The reaction Hf* + 4 F* + 2 H(Me2amd)(g) → HfF2(Me2amd)2(g) + 2 HF(g) (Me2amd = N,N'-dimethylacetamidinate) at the added Hf atom (originally bonded to 6 F) on HfF4(100) slab with one more HfF4 unit (in-plane supercell area: 1.52 nm2) was studied in rev-vdW-DF2//r2SCAN+rVV10 (remark: r2SCAN+rVV10 missed its lab check on which materials etch), where its overall reaction energy per atom removed equals 2.10 eV.
the aqueous cleavage of the Si-O bond of Si(OSiH3)2(NH2)-OSiH3 (a cluster model of silicon oxynitride) by H3PO4 (3 further explicit waters, etchant at 1 mol/L, associative path) was studied in ωB97M-V/C-PCM//B3LYP-D4 (remark: this method missed its lab check), where its ΔG(INT) vs. separated reactants (adduct, 25 °C) equals -22.6 kJ/mol.
A defect pair of fluorine incorporated on the oxygen sublattice and interstitial hydrogen in zircon-type ZrSiO4 (defect charge of 0) was studied in r2SCAN, where its QTAIM charge of a single O atom 4.2 Å away from the defect centre equals -1.47 e, its QTAIM charge of a single Zr atom 4.5 Å away from the defect centre equals 2.75 e and its QTAIM charge of a single O atom 4.9 Å away from the defect centre equals -1.49 e.
Within HISS, a defect pair of bismuth on a lattice site and interstitial fluorine in elemental silicon-I (total magnetic moment 0 μB for q = +2 and 1 μB for q = +1) (remark: one charge is never the lowest (negative U); the pair isn't bound at some charges; such barriers missed their lab check, and real ones can be far lower) is found to have a classical thermal barrier for hole capture from the 1D configuration-coordinate model, starting charge state +1 of 0.45 eV.
A surface Ga atom (bonded to 2 O, and to 2 F of the adsorbate; 0.2 Å below the adsorbate-free surface's top heavy atom) beside reacted NF3 (split into NO (with O from the slab, with no bond to the surface) and 3 × F (on Ga)) on adsorbate-free β-Ga2O3(010) (surface concentration Γ = 0.73 nm⁻²) was studied in PBEsol ΔSCF on r2SCAN+rVV10 geometries (remark: its lab check passed, but had no case like this; the surface is metastable, as it has a lower form; its calibration, in a metal, may not carry over; other products may be lower), where its Ga 2p3/2 binding energy (referenced to the vacuum level of the adsorbate-free surface, calibrated to one measured line) equals 1124.09 eV.
A Si dangling bond (backed by three Si, a centre of the Pb family) with N in place of the Si near the interface of Si(001)/Si2N2O system (located in Si, interface 1 at a distance of 0.9 Å) was studied in TASK (remark: one site in one model; a metastable level in HSE06; the defect moves or rebonds away from this site; a nearby site is lower; a lower state of another sort isn't counted; the same calculation in HSE06 missed its lab check), where its thermodynamic transition level ε(+2/+1) relative to the Si valence band maximum equals 0.65 eV.
Within rev-vdW-DF2, the band of the symmetric Cu-O stretch of O bonded to three Cu (mixed with the antisymmetric Ru-O stretch of O bonded to three Cu and Ru; one mode per cell) at the reacting site after the step RuO4 → RuO3* + O* on pristine Cu(111) (slab model with a cell area of 0.9 nm²) (remark: such values missed their lab check in r2SCAN+rVV10; the product may have lower forms) is found to have a wave number (harmonic) of 512 cm⁻¹.
the second intermediate in the aqueous cleavage of the Ge-N bond of GeF3-NHGe(OH)3 (a cluster model of the oxidised surface of a nitride of Ge) by HF (3 further explicit waters, etchant at 1 mol/L, associative path; at this point: adduct) was studied in B3LYP-D4/C-PCM, where its Ge–N distance to the leaving group equals 1.922 Å, its length of the new Ge-O bond equals 1.938 Å and its angle of the new bond relative to the bond to the leaving group equals 92 degrees.